Simulation summary

* CePt [Pm-3m]: PBEsol K0 110 GPa